Simulation summary

Compound; Space group; Theory; Result
RhCuZnIn; F-43m, #216; r²SCAN; formation energy from the elements -0.23 eV per atom
CoCrN2; R3m, #160; r²SCAN; Curie-Weiss temperature θCW -421 K
Cs4Sm3TmSe8; R-3m; r2SCAN+rVV10; ΔE(VB1–VB2) 0.00 eV
LiBaLaS3; Pnma, #62; r2SCAN+rVV10; "magnitude of CQ(Ba) 15.1 MHz; maximum barium nuclear quadrupole resonance (NQR) frequency 7.53 MHz; main component Vzz of the EFG tensor at La -2.99 ×10²¹ V/m²; La quadrupolar asymmetry parameter ηQ 0.02; magnitude of CQ(La) 14.9 MHz; maximum lanthanum nuclear quadrupole resonance (NQR) frequency 3.19 MHz"
SrIrO3; C2/c, #15; r²SCAN; "λ at the reflectance dip 590 nm; reflectance at the dip 10 %"
K2NaCo(NO2)6; Fm-3, #202; r2SCAN+U; "average net Bader charge per K atom 0.91 e; average net Bader charge per Na atom 0.91 e; average net Bader charge per Co atom 1.24 e; average net Bader charge per N atom 0.47 e; average net Bader charge per O atom -0.57 e"
Dy2Rh3Ge5; Ibam, #72; r²SCAN; "average net Bader charge per Dy atom 1.66 e; average net Bader charge per Rh atom -0.88 e; average net Bader charge per Ge atom -0.14 e"
Y6GeSb2Se3; C2/m, #12; r2SCAN+rVV10; "real part of the dielectric function at 633 nm 7.2; optical dielectric constant (imaginary part, 633 nm) 7.5"